When a Sc-on-Mo substitution in 2H-molybdenum(IV) selenide (P6_3/mmc, #194) is calculated with HSE06 (remark: not checked against measurements), the highest thermodynamically stable charge state is 0.00 e.
When an I atom (bonded to Hf, and to 2 Hf of the surface) of intact adsorbed HfI4 on bare monoclinic HfO2(-111) (coverage 0.76 per nm²) is calculated with r²SCAN+rVV10, the I–Hf bond length is 3.01 Å, the d_min(I_ads–Hf_surf) is 3.22 Å, the length of the longest bond from iodine to surface hafnium is 3.33 Å and the height along the surface normal, measured from the adsorbate-free slab's topmost heavy atom is 1.5 Å.
We ran r²SCAN+rVV10 on the etch step *NbBr2 + *Br → NbBr3(g) (the Nb is an adatom, and takes Br from the terrace) on Nb(110) at a terrace loading of 0.8 Br/nm² (1.23 nm² supercell) (remark: not checked against measurements; the open-shell product is less sure) and found that its reaction energy including product desorption is 6.51 eV and its E_des of the gaseous product is 6.11 eV.
When a Cl atom (in AlCl2; bonded to Al) of the adsorbed product of the step AlCl3 → AlCl2* + Cl* on bare Pt(111) (coverage 0.94 per nm²) is calculated with r²SCAN ΔSCF on r²SCAN+rVV10 geometries (remark: not checked against measurements; the program warned about the relaxation's electronic state; the product may have lower forms), the Cl 2p3/2 binding energy shift relative to Cl bonded to Al in gas-phase AlCl3 (work function of the adsorbate-free surface added) is -2.47 eV, the Cl 2p3/2 BE shift, initial-state part (adsorbate-free surface WF added, reference: Cl bonded to Al in gas-phase AlCl3) is -0.37 eV and the electronic relaxation part of the work-function-corrected chlorine 2p3/2 XPS shift vs. Cl attached to Al in AlCl3 vapour (Φ of the adsorbate-free surface added) is -2.10 eV.
When the etch step (*O)SiF3 + HF(g) + HF(g) → *OH + HF(g) + SiF4(g) (HF breaking the last Si-O back bond, with a second HF as the proton's relay; once the site has reacted with 2 HF) on a-SiO2 with F at an areal density of 4.1 × 10¹⁴ cm⁻² (initial d(Si-F) = 1.56, 1.57, 1.57 Å and d(Si-O) = 1.60 Å at the reacting Si, 1.60 Å bond broken, cell area 1.45 nm²) is calculated with RPBE//r²SCAN+rVV10 (remark: not checked against measurements; one patch of a glass that a learned potential made; one site of one small amorphous model; the surface is metastable, as it has a lower form), the combined adsorption energy E_ads of both molecules in the pre-reaction complex (negative if favourable) is -0.64 eV, the E(separated products) − E(separated reactants) is -0.61 eV, the energy of the adsorbed products relative to the separated reactants is 0.12 eV and the total desorption energy of the two gaseous products is -0.74 eV.
When NH2NH on the (111) surface of iridium precovered with 7.8 chlorine atoms per nm² (supercell area of 1.03 nm²) is calculated with RPBE//rev-vdW-DF2 (remark: the same calculation in rev-vdW-DF2 missed its lab check on clean surfaces; the search may have missed a lower arrangement of the layer), the E_form using NH3 gas and H2 gas as references is 1.94 eV and the coverage-induced change in adsorption energy from the clean surface (positive if weaker) is 0.53 eV.
When Ni(111) with adsorbed cyclo-C(CH3)N(CH3)SiHN(CH3) is calculated with rev-vdW-DF2 (remark: some starts fell apart, so it may be short-lived), the shortest interfacial C–Ni bond, adsorbate C to surface Ni is 2.10 Å, the shortest interfacial N–Ni bond, adsorbate N to surface Ni is 2.00 Å, the shortest interfacial Si–Ni bond, adsorbate Si to surface Ni is 2.18 Å, the d(C–C) in the adsorbate is 1.50 Å, the longest carbon-nitrogen bond length in the adsorbate is 1.46 Å and the longest nitrogen-silicon bond length in the adsorbate is 1.98 Å.
We ran TASK on In interstitial near the amorphous Al2O3/amorphous InGaZn4O7 interface (4.5 Å into the amorphous Al2O3 from interface 2, bonded to 6 O at charge +3, bonded to 1 Al + 1 O at charge +1) (remark: one site in one model; the same calculation in HSE06 missed its lab check) and found that its defect effective U parameter centered on charge state +2 is -0.74 eV.
We ran PBEsol on the band of the rock of CH3 bonded to Si (the highest in wavenumber of 3 such; 3 modes per cell) at the reacting site after the step SiMe3(NMe2) → SiMe3* + NMe2* on clean (010) surface of the β polymorph of Ga2O3 (1.4 nm² surface cell) (remark: such values missed their lab check in r2SCAN+rVV10; the product may have lower forms) and found that its intensity-weighted band centre (harmonic) is 819 1/cm.
When P interstitial migration in nickel monosilicide (Pnma, #62) (equilibrium configuration P replacing Si (host Si ejected), highest transition state on the [010] path, P with 4 Si and 6 Ni nearest neighbours) is calculated with r²SCAN, the shortest phosphorus-silicon distance is 2.23 Å, the shortest phosphorus-nickel distance is 2.23 Å and the d(P–nearest ideal Si site) is 1.81 Å.
We ran r²SCAN+rVV10 on the reaction Al-O + NH3 → Al-NH2 + H-O of one molecule with one Al-O bond in amorphous LaAlO3 (at one 1.79 Å bond picked as typical, with the attacked Al bonded to 4 O, and the leaving O to 2 Al and 1 La at angles of 93° and 126° to the bond, with the molecule beside it, before it reacts) (remark: a learned potential made the glass; other bonds change too) and found that its Al···O separation of the attacked centre and the leaving atom is 1.77 Å, its distance of the molecule's nitrogen atom from the attacked aluminum atom is 3.63 Å, its r(N_mol···H_transferred) is 1.07 Å and its distance d(O–H) between the leaving and transferred atoms is 4.17 Å.
When the band of the bend of OH bonded to two Al (the highest in wavenumber of 3 such; 5 modes per cell) at the reacting site before the step Ru(dmbd)(CO)3 → Ru(dmbd)(CO)2* + CO (dmbd = 2,3-dimethylbutadiene) on hydroxylated α-Al2O3(0001), with 15.3 bridging OH per nm² (1.4 nm² cell) is calculated with PBEsol (remark: such values missed their lab check in r2SCAN+rVV10), the intensity-weighted band centre (harmonic) is 925 1/cm.
We ran HSE06 ΔSCF on r²SCAN geometries on a Ga atom (neighbours O at 1.93, 2.01, 2.05, 2.09 and 2.28 Å; H at 1.54 Å; nearest metal Ga at 3.02 Å; 1.54 Å from the defect) at interstitial H (charge -1; as H on metal; nearest metals Ga at 1.5 Å, Ga at 2.5 Å, Ga at 2.7 Å, In at 2.9 Å and In at 3.2 Å) in a-InGaZnO (In:Ga:Zn = 2:3:1) (remark: not checked against measurements; a learned potential made the glass; usually not the lowest form at this charge; without the cell's charged background, about 0.2 eV higher per unit of positive charge) and found that its core-electron binding energy shift ΔCEBE of Ga 2p from the Ga mean in the defect-free film is -0.90 eV.
When the etch step (*Si)(*SiH)2Si• + PF5(g) → (*Si)(*SiH)2SiF + PF4(g) (the dangling bond taking F from PF5) on H-Si(110) surface with each top Si atom singly terminated (cell area 1.25 nm²) is calculated with transition-state theory on HSE06-D3(BJ)//r²SCAN+rVV10 (remark: this method missed its lab check on barriers; semilocal DFT tends to lower or remove radicals' barriers), the log base 10 of the number of barrier crossings per second per open site from the gas at 25 °C and 1 Torr is -7.1, the log base 10 of the number of barrier crossings per second per open site from the gas at 250 °C and 1 Torr is -3.5, the log base 10 of the number of barrier crossings per second per open site from the gas at 600 °C and 1 Torr is -1.4, the log base 10 of the per-second reaction rate constant of the adsorbed species at 25 °C is 2.1 and the log base 10 of the per-second reaction rate constant of the adsorbed species at 250 °C is 6.3.
When CH3CHOH/Ru(0001) precovered with dmbd at a density of 1.3 nm⁻² (1.59 nm² cell, dmbd: 2,3-dimethylbutadiene) is calculated with rev-vdW-DF2, the shortest interfacial C–Ru bond, adsorbate C to surface Ru is 2.13 Å, the shortest interfacial H–Ru bond, adsorbate H to surface Ru is 1.97 Å, the shortest interfacial O–Ru bond, adsorbate O to surface Ru is 2.26 Å, the longest carbon-hydrogen bond length in the adsorbate is 1.16 Å, the d(C–C) in the adsorbate is 1.52 Å and the length of the C–O bond in the adsorbed state is 1.49 Å.
We ran rev-vdW-DF2 on a bilayer of SnSSe (Se-Sn-S from the bottom) on GaSe in AbbA CbA stacking (sites lettered from the bottom, anions in capitals, strained to a common lattice) (remark: not checked against measurements) and found that its dipole potential step (upper vacuum relative to lower vacuum) is -405.7 mV, its interlayer shear mode frequency in the rigid-layer approximation is 15.5 1/cm and its layer-breathing mode (LBM) frequency for rigid layers is 26.3 1/cm.
When the etch step (*Ge)2(*SiH)Ge• + IF5(g) → (*Ge)2(*SiH)GeF + IF4(g) (the dangling bond taking F from IF5) on (100)-oriented Si0.5Ge0.5 with a 2×1 surface whose dimer atoms each carry one H (cell area 1.22 nm²) is calculated with rev-vdW-DF2//r²SCAN+rVV10 (remark: r2SCAN+rVV10 missed its lab check on barriers; a barrierless path may exist; one random arrangement of the alloy; other bonds change too; semilocal DFT tends to lower or remove radicals' barriers), the reverse activation energy relative to the adsorbed products is 2.22 eV and the overall energy barrier (largest increase from any state to a subsequent one, including desorption) is 1.62 eV.
We ran r²SCAN on a Na-on-Ga substitution in wurtzite gallium mononitride (charge -1, Cs but nearly C3v symmetry, local vibrational mode: the 5th highest of 8, in a phonon gap) (remark: its lab check passed, but had no case like this; a nearby empty level may soften the modes too much) and found that its ν_harm is 508 1/cm.
When the band of the C-C stretch of CH3 bonded to C (the lower in wavenumber of 2 such; 2 modes per cell) at the reacting site before the step O-SiH2(NEt2)* + H2O → O-SiH2(OH)* + HNEt2 (earlier: SiH2(NEt2)2 binds at O-H and loses NEt2 as HNEt2) on amorphous InGaZnO4 with 6.9 OH per nm² (1.2 nm² cell) is calculated with PBEsol (remark: not checked against measurements; one small patch, and a learned potential made the glass), the IR intensity per cell from the dynamic dipole normal to the surface is 0.5 km/mol.
We ran RPBE//rev-vdW-DF2 on the decomposition of Si3H8* to SiH3SiH2* + SiH3* on Si-terminated NbSi2(10-12) with an overlayer of 13.7 Si atoms nm⁻² (supercell area of 1.53 nm²) (remark: not checked against measurements; the layer has a lower arrangement that the search missed) and found that its reaction energy for separately adsorbed reactants and products is -1.12 eV.
We ran PBEsol ΔSCF on r²SCAN+rVV10 geometries on a surface O atom (bonded to H and Ti, and to Mo of the adsorbate; donating an H bond to O; 0.1 Å above the adsorbate-free surface's top heavy atom) beside intact adsorbed MoOCl4 on hydroxylated (001) surface of anatase TiO2 with 4.7 terminal OH groups per nm² (surface coverage 0.78 nm⁻²) (remark: its lab check passed, but had no case like this; the real surface's full reconstruction is left out) and found that its O 1s BE (vs. E_vac of the adsorbate-free surface, one-point calibration to experiment) is 536.52 eV and its O 1s chemical shift referenced to the substrate's own O 1s line is 0.83 eV.
When an O atom (bonded to 4 In; 3.68 Å from the defect) at an O vacancy holding two H (charge +2; as one H on metal and a hydroxyl; the missing O was bonded to 4 In; nearest metals In at 2.0 Å, In at 2.3 Å, In at 2.4 Å, In at 2.9 Å and In at 4.0 Å) in amorphous In2O3 is calculated with r²SCAN (remark: not checked against measurements; a learned potential made the glass; without the cell's charged background, about 0.2 eV higher per unit of positive charge; with the core hole its sign may differ), the O 1s binding energy shift without final-state effects, relative to the O average in the defect-free film is 0.04 eV and the ΔEB(O 1s, initial state) with respect to the same site in the defect-free cell is 0.06 eV.
We ran G0W0 from r²SCAN + r²SCAN relaxation energies on an Ir-on-Y substitution in trigonal yttrium oxide fluoride (remark: spin-orbit coupling matters here, and is left out; less sure for a partly filled d or f shell; the host's gap may be too narrow; not converged with the cell's size; not checked against measurements) and found that its charge-state transition level (−1/−2) referenced to the VBM is 4.33 eV.
We ran PBEsol on ZnO, layered hexagonal, buckling suppressed by constraint, Cd dopant on 8.33% of cation sites (in-plane cell vectors of the wurtzite phase's (0001) plane scaled by -3% biaxial strain, one special quasi-random Zn44Cd4O48 cell) (remark: not checked against measurements) and found that its relative energy with respect to the wurtzite film is 334.4 meV per formula unit.